Computed values

- non-polar orthorhombic (Pbcn) Hf0.5Zr0.5O2 with Ti on 6.25% of the cation sites, clamped to the polar phase's (001) plane at -1% biaxial strain, in its own lowest orientation, one quasi-random Hf15Zr15Ti2O64 cell: DFT-PBEsol (remark: not checked against measurements) film energy relative to the polar orthorhombic phase (Pca2_1) film 56.8 meV per formula unit
- c-Si, Zr(Si): r2SCAN with HSE06 band edges (remark: not converged with the cell's size; less sure for a partly filled d or f shell; a charge may not be stable) trap level Et − Ev (2+/1+) 0.01 eV, trap depth Ec − Et (2+/1+) 1.14 eV
- SiO2/Si(001) interface, added N atom (bonded to 3 Si at 1.81 to 1.82 Å; 4.2 Å into the Si from the interface) at N on Si's site with added H (charge 0; 3.5 Å into the Si from the interface) in a stack: HSE06 ΔSCF (remark: atoms' shifts narrowly missed their lab check; one small model of the interface) N 1s binding energy relative to the Si valence band maximum, calibrated to one experimental peak 397.09 eV
- In-Ga-Zn oxide (amorphous, 2:2:1 metal atomic ratio), 14 Zn atoms, defect-free, quenched sample 5: HSE06 on r2SCAN geometries (remark: such values missed their lab check; a learned potential made the glass) ⁶⁷Zn C_Q magnitude averaged over all sites 17.6 MHz, mean absolute ⁶⁷Zn quadrupolar coupling constant C_Q over the 12 sites coordinated by 4 O atoms 18.5 MHz
- gas-phase reaction Bi(NEt2)3 + NH3 → Bi(NH2)(NEt2)2 + HNEt2: transition-state theory on ωB97M-V//PBE0-D3(BJ) (remark: not checked against measurements; the barrier from the reactants' complex may be much higher) log10 of the pseudo-first-order rate coefficient (s⁻¹) at 200 °C under 100 Pa of the co-reactant -4.9, log10 of the pseudo-first-order rate coefficient (s⁻¹) at 300 °C under 100 Pa of the co-reactant -3.6, log10 of the pseudo-first-order rate coefficient (s⁻¹) at 400 °C under 100 Pa of the co-reactant -2.7
- amorphous Al2O3 with 7.2×10¹⁴ OH/cm², reaction [C4H10O3P]* + Mo(cht)(CO)3 → [C4H10O3P]Mo(cht)(CO)2* + CO (Mo(cht)(CO)3 = tricarbonyl(cycloheptatriene)molybdenum) at a full inhibitor layer of butylphosphonic acid (bound by BuPO3H2 + OH* → PC4H10O3* + H2O; 5.4 per nm²), less one molecule per cell,, 1.11 nm² cell: r2SCAN+rVV10 (remark: not checked against measurements; one patch of a glass that a learned potential made; the reference layer relaxed to a lower form; the slab has a lower form) reaction energy from the separated reactants to the adsorbed products 1.28 eV
- single Ga-for-Si substitution 2.5 Å under the mixed Ni–Si termination of NiSi(111), axes b < a < c: rev-vdW-DF2 (remark: this method missed its lab check on pure metals) E_subst for Ga replacing Si, with μ(Ga) = E(GaH3, gas) − (3/2)E(H2, gas) and μ(Si) = E(solid Si) per atom -1.15 eV, segregation energy relative to the equivalent site 4.9 Å below the surface (negative if this site is favored) 0.09 eV
- amorphous WO3 with 4.1 × 10¹⁴ OH/cm² (model of W native oxide), reaction [C2H3O2]* + HfCl4 → Cl* + [C2H3O2]HfCl3 at a full inhibitor layer of acetic acid (bound by AcOH + OH* → C2H3O2* + H2O; 3.4 per nm²), less one molecule per cell,, 1.46 nm² cell, gas at 10 Pa: transition-state theory on HSE06-D3(BJ)//r2SCAN+rVV10 (remark: not checked against measurements; a structure isn't fully relaxed; from a constrained structure, not a true saddle; in the adsorbed product the ligand only bridges to the surface; one patch of a glass that a learned potential made; with estimated vibrations) lg(r_net / s⁻¹) per site, competing pathways excluded, T = 150 °C -4.4, lg(r_net / s⁻¹) per site, competing pathways excluded, T = 250 °C -1.1, lg(r_net / s⁻¹) per site, competing pathways excluded, T = 350 °C -0.2
- isolated neutral He–Mo atom pair, lowest electronic state found, relative to the separate atoms: scalar-relativistic r2SCAN (remark: not checked against measurements) interaction energy ΔE_int at 1.3 Å 6.193 eV, interaction energy ΔE_int at 1.4 Å 4.353 eV, interaction energy ΔE_int at 1.5 Å 2.990 eV, interaction energy ΔE_int at 1.6 Å 2.093 eV, interaction energy ΔE_int at 1.8 Å 1.096 eV, interaction energy ΔE_int at 2 Å 0.626 eV
- exit-channel complex of the gas-phase AlH(CH3)2 + SiH2Cl2 → Al(CH3)2Cl + SiH3Cl ligand exchange, singlet: ωB97M-V//ωB97X-D3(BJ) (remark: not checked against measurements) ΔH(298 K) relative to separated reactants -111.9 kJ/mol
- wurtzite AlN, (N(i) + H(i)) complex, charge +1, spin 1/2, about C1 symmetry, nucleus: Al with 4 N at 1.84 to 1.93 Å, 2.73 Å from the atom with the most spin: PBEsol on HSE06 geometries ²⁷Al nuclear quadrupole coupling constant (NQCC) 14.3 MHz, spin density integrated over the atom's Voronoi cell 0.022 electrons
- reaction Ni(acac)2(g) + Si2H6(g) → NiSi2(s) + 2 CH3C(O)CHCCH2(g) + 2 H2(g) + 2 H2O(g), acac: acetylacetonate: r2SCAN+rVV10//rev-vdW-DF2 (remark: this method missed its lab check, putting depositions too far uphill) ΔEel for the reaction 2.26 eV, free energy of reaction, ΔGr, at 200 °C and a partial pressure of 1 bar for each gas -0.82 eV, free energy of reaction, ΔGr, at 300 °C and a partial pressure of 1 bar for each gas -1.43 eV, free energy of reaction, ΔGr, at 400 °C and a partial pressure of 1 bar for each gas -2.03 eV
- Ti(NH)Br3* → TiBr3* + NH* on N/Ti-terminated TiN(100): rev-vdW-DF2 (remark: this method missed its lab check) ETS − EIS, with the adsorbed reactant as initial state 2.60 eV
- anyuiite (Pb2Au), r2SCAN structure: DFT-r2SCAN average Fermi velocity 10.1 ×10⁵ m/s
- gaseous Au(CNMe), name: (methyl isocyanide)gold: ωB97M-V without VV10//ωB97X-D3(BJ) permanent dipole moment 7.50 D
- (001)-oriented ferroelectric KNbO3 film (P4mm) sandwiched between short-circuited cobalt-terminated CoAl(001) electrodes, 17 cation planes thick, ending in NbO2, CsCl-type CoAl strained to fit the film, abrupt single-domain model: r2SCAN+rVV10 (remark: not checked against measurements; carriers spilled into the film in r2SCAN+rVV10, so barriers and fields reflect a pinned band edge, not the interface) bulk-normalized out-of-plane polarization at the film's midplane 64 %
- amorphous HfO2 with 6.7×10¹⁴ OH/cm², reaction O-H* + HfCp(NMe2)3 → O-Hf(C5H5)(NMe2)2* + HNMe2 (HfCp(NMe2)3 = (cyclopentadienyl)tris(dimethylamido)hafnium) at a full inhibitor layer of methanethiol (bound by MeSH + OH* → CH3S* + H2O; 3.3 per nm²), 1.19 nm² cell: optB88-vdW//r2SCAN+rVV10 (remark: not checked against measurements; a spectator ligand has slipped on or left its metal; one patch of a glass that a learned potential made) reaction energy from the separated reactants to the adsorbed products -0.69 eV
- organosilicate glass (SiCOH) with CH3/Si = 1/3 (Si30C10O55H30 model), reaction Si-O + H2O → Si-OH + H-O of one molecule with one Si-O bond, at one 1.62 Å bond picked as typical, with the attacked Si bonded to 4 O, and the leaving O to 2 Si at an angle of 132° to the bond, with the molecule beside it, before it reacts: r2SCAN+rVV10 (remark: the glass is a bond-switching model) net charge on the attacked Si by Bader partitioning 3.27 e, partial charge (Bader) on the leaving O -1.63 e, net atomic charge of the molecule's O from Bader analysis -1.26 e, Bader charge on the transferred H atom 0.62 e
- gas-phase reaction Ge(hmds)2 + HF → GeF(hmds) + SiMe3(NHSiMe3), hmds: bis(trimethylsilyl)amido: transition-state theory on r2SCAN-D4//PBE0-D3(BJ) (remark: not checked against measurements; the reactants first form a complex; the barrier from the reactants' complex may be much higher) log10 of the pseudo-first-order rate coefficient (s⁻¹) at 200 °C under 100 Pa of the co-reactant 4.8, log10 of the pseudo-first-order rate coefficient (s⁻¹) at 300 °C under 100 Pa of the co-reactant 4.4, log10 of the pseudo-first-order rate coefficient (s⁻¹) at 400 °C under 100 Pa of the co-reactant 4.1
- rutile TiO2 with 1 Al for Ti and 1 Ta for Ti in 8 formula units, lowest arrangement found, (101) film clamped to the lattice of IrO2, space group P1: r2SCAN+rVV10 (remark: not checked against measurements; for one orientation of the dopants) maximum displacement of oxygen atoms from their ideal sites 0.08 Å
- Sc adatom on Al-terminated L12 Al3Sc(210), ideal cut, lowest-energy termination: PBEsol + transition-state theory with r2SCAN vibrations (remark: the same calculation in r2SCAN missed its lab check on pure metals' adatoms; a lower path may exist; uses lower magnetic states in which it wasn't relaxed; this ideal face wouldn't be stable in equilibrium) log10 D of the defect itself, not weighted by its concentration, in cm²/s at 300 °C across [001] -19.8
- freestanding Hf0.5Zr0.5O2 membrane with (001) faces and 6 cation layers, derived from the antipolar orthorhombic Pbca polymorph, indexed on a 10.0 × 5.2 × 5.1 Å cell, Hf and Zr in alternate planes, with 2 H2O taken up on each face per 53 Å² cell: PBEsol on r2SCAN+rVV10 geometries (remark: not checked against measurements; sensitive to the arrangement of H) absolute difference in E_vac between the top and bottom surfaces 0.00 eV
- gas-phase reaction ZnCl(NHtBu) → ZnCl(NH2) + Me2C=CH2: ωB97M(2)//PBE0-D3(BJ) (remark: not checked against measurements) one-step enthalpy of the transition state relative to the reactants at 298 K 282.1 kJ/mol
- reactant complex of the gas-phase reaction Ru(cyclo[CHCHCHCHN])(EtCp) + Si(OH)(NH2)3 → Ru(OSi(NH2)3)(EtCp) + cyclo[CHCHCHCHNH], singlet; second reactant: a molecular model of a silanol on nitride; surface modeled: silicon nitride: ωB97X-D3(BJ) distance between the Ru and N atoms whose bond is broken in the reaction 2.17 Å, MBO of the Ru–N bond that breaks in the reaction 0.39, distance between the H and O atoms whose bond is broken in the reaction 0.98 Å, MBO of the H–O bond that breaks in the reaction 0.92, Ru–O separation for the bond created by the reaction 4.14 Å, Mayer bond order of the Ru–O bond formed in the reaction 0.00
- adsorbed layer of CH3 on Si-terminated Mo5Si3(110), 1.01 nm² cell: rev-vdW-DF2 (remark: not checked against measurements; the surface itself rearranges; a forced packing, past saturation) mean energy of adsorption per adsorbed species at 14.9 nm⁻² (more negative = stronger binding, zero = unbound) -0.97 eV
- α-cristobalite SiO2(101) with 4.9 single silanols per nm², after replacing 0.6 OH per nm² by F, 1.63 nm² cell: RPBE//r2SCAN+rVV10 vacuum potential energy step change from the unmodified surface, relative to the deep-slab potential 0.06 eV
- nitrided SiO2 on the polar faces of 4H-SiC, Si dangling bond (backed by three C) (charge +1; 1.1 Å into the 4H-SiC from the interface at the Si face (0001) of 4H-SiC; nearest its centre are Si at 0.0 Å, C at 1.8 Å and C at 1.8 Å) in a stack: PBEsol on HSE06 geometries (remark: atoms' shifts narrowly missed their lab check; one small model of the interface) change in initial-state Si 2p binding energy caused by the defect at one atom 3.2 Å from its centre 0.51 eV, defect-induced C 1s core-level binding energy shift (initial-state approximation, mean of 3 atoms at 3.3 Å from the defect centre) 0.51 eV, change in initial-state N 1s binding energy caused by the defect at one atom 3.5 Å from its centre 0.48 eV
- bare (110) face of molybdenum, MoCl5 adsorbed on a full inhibitor layer of 3-hexyne (bound by hexyne → C6H9* + ½ H2; 3.3 per nm²), less one molecule per cell,, 1.54 nm² cell, gas at 10 Pa: transition-state theory on optB88-vdW//r2SCAN+rVV10 (remark: not checked against measurements; with estimated vibrations) log10 θ_mol,eq (fractional, non-reactive) at 400 °C 0.0
- Ni3Li5N3 (space group P-62m), averaged over orientations, single crystal with fully diffuse surfaces: PBEsol + a Boltzmann size-effect model (remark: not checked against measurements; its bulk resistivity comes from a calculation that missed its lab check) film resistivity ρ at t = 5 nm, T = 295 K 247 micro-ohm cm, film resistivity ρ at t = 10 nm, T = 295 K 140 micro-ohm cm, film resistivity ρ at t = 20 nm, T = 295 K 85.2 micro-ohm cm, film resistivity ρ at t = 50 nm, T = 295 K 52.7 micro-ohm cm
- the reaction MoOI4* → MoOI3* + I* on Si-terminated tetragonal MoSi2(112): harmonic transition-state theory on optB88-vdW//rev-vdW-DF2 (remark: the same calculation in rev-vdW-DF2 missed its lab check on barriers) log10(k_rev/s⁻¹) at 300 °C, per site at unit coverages 0.4, log10 of the reaction probability per gas-surface collision at 300 °C 0.0
- gaseous [WEt5]2: ωB97M-V//PBE0-D3(BJ) (remark: spin-contaminated; a ground state's spin is unsure) multiplicity (2S + 1) of the ground state 1
- gaseous TiCl3(NHtBu), name: (tert-butylamido)trichlorotitanium: binary-encounter-Bethe (BEB) theory on Hartree-Fock orbitals with an ωB97M-V threshold (remark: not checked against measurements; Hartree-Fock's electronic state may differ from DFT's) maximum total electron ionization cross section σ_max 23.9 Å², electron energy at which the ionization cross section peaks 76 eV